Computed values

At the DD-PBE0 + transition-state theory with r2SCAN prefactors level, low-density a-InGaZnO4 (5.53 g/cm³) with interstitial H (simulation cell of 168 atoms, sample ID 4) (remark: a learned potential made the glass; the activation energy is too high, to judge by measurements; corrected for the glass's own relaxation) shows a log10 D (cm²/s) at 100 °C, q = +1 of -19.7, a log10 D (cm²/s) at 200 °C, q = +1 of -15.8 and a log10 D (cm²/s) at 300 °C, q = +1 of -13.2.